We ran DFT (r2SCAN) on NpAcLaN$_{4}$ in I4mm and found that its energy above hull is 38 meV/atom, its cohesive energy is 5.93 eV/atom, its density is 9.30 g/cm³ and its formation energy with spin-orbit coupling is -1.543 eV/atom.
We ran r2SCAN+rVV10 on C$_{24}$H$_{20}$CdN$_{10}$O$_{6}$ in P-1 and found that its energy above hull is 342 meV/atom, its cohesive energy is 4.96 eV/atom and its density is 1.85 g/cm³.